Calculated properties

Compound  System  Method  Remark  Result
otherwise H-covered Si(001)-2×1  band of the Ge-H stretch of GeH2 bonded to two Si (the lower in wavenumber of 2 such; one mode per cell) at the reacting site before the step Cl* + H* → HCl(g) (with one atom from each of two neighbouring top atoms that aren't dimerised (GeH-Cl and GeH-H); each site atom also has an outer H), 2.4 nm² cell  PBEsol  not checked against measurements  infrared intensity (per cell, field normal to the surface) 4.4 km/mol
Ge(100)-(2×1), with one OH and one H on each dimer, and every OH on the same side of the row  band of the O-H stretch of OH bonded to Ge (4 modes per cell) at the reacting site before the step O-H* + SiMe3(NMe2) → O-SiMe3* + HNMe2, 1.3 nm² cell  PBEsol  -  harmonic wavenumber (intensity-weighted mean) 3655 cm-1